Crystal; Symmetry; Theory; Calculated band gap [eV]
IrSiSe3; R-3; HSE06 hybrid DFT; 1.57